Calculated properties

Within r²SCAN, the carbon–aluminum complex (C(O)–Al(Si)) in α-quartz SiO2 (charge state +1) is found to have a Bader charge of Si (one atom 4.0 Å from the defect's centre) of 3.22 e and a Bader charge of O (one atom 4.4 Å from the defect's centre) of -1.60 e.

Within r2SCAN on r2SCAN+rVV10 geometries, a surface Si atom (bonded to 3 Si, and to Cl of the adsorbate; 1.8 Å below the adsorbate-free surface's top heavy atom) beside reacted Cl2 (split into Cl (on Si) and Cl (with no bond to the surface)) on Si(100)-(2×1), with one NH2 and one H on each dimer, and every NH2 on the same side of the row (coverage 0.85 per nm²) (remark: other products may be lower) is found to have a Bader charge of Si (ground state) of 0.39 e and a Bader charge of Si (with the core hole, counting its charge) of -0.59 e.